DFT (LDA) predicts that Ga$_{2}$Al$_{3}$P$_{4}$As (space group #44) (+1.2% isotropic strain within the (010) plane) has a cell volume per atom of 20.7 Å3/atom.